First-principles data

Compound	Space group	Functional	Remark	ΔE<sub>mix</sub> vs. Fm-3m CaF<sub>2</sub> and Fm-3m CaBr<sub>2</sub> [meV atom⁻¹]
Ca<sub>2</sub>Br<sub>3</sub>F	Pn-3m, #224	DFT (PBEsol)	doubtful: the cell and its end members may not have kept one structure	225.6